{"formula": "polycrystalline CsCl-prototype IrAl wire with a 1-nm nonconductive liner", "case": "trench twice as deep as wide, 295 K, diffuse walls, grain length a third of the conductor's width", "xc": "PBEsol + a Boltzmann-Landauer line model", "remark": "not checked against measurements; some of the line model's inputs missed their lab checks; the grain boundaries' resistance may not be converged", "line resistance (12 nm trench width) [Ω/μm]": 10800}